DFT results

According to PBEsol, Ti2TaRuO8 in Immm (remark: doubtful: the cell and its end members may not have kept one structure) has a mixing enthalpy with respect to Cmmm TiRuO₄ and Cmmm TiTaO₄ of -84.90 meV atom⁻¹.